DFT results

Formula  Case  Method  Remark  Result
the intermediate in the aqueous cleavage of the Si-C bond of Si(OH)3-CH2SiH3 (a cluster model of SiC or SiCO) by F⁻  6 further explicit waters, etchant at 1 mol/L, associative path; at this point: adduct  B3LYP-D4/C-PCM  -  Si-C distance (bond to the leaving group) 1.882 Å; Si-F distance (new bond) 1.822 Å; angle between the new bond and the bond to the leaving group 90 degrees
CoH(PF$_{3}$)$_{4}$ adsorbed on the Co/Si-terminated CoSi(100) surface  -  r²SCAN+rVV10//rev-vdW-DF2  the same calculation in rev-vdW-DF2 missed its lab check on binding energies; the slab's lower magnetic state isn't used  harmonic free energy of adsorption at 10 Pa (200 °C) 0.50 eV; harmonic free energy of adsorption at 10 Pa (300 °C) 0.77 eV; harmonic free energy of adsorption at 10 Pa (400 °C) 1.05 eV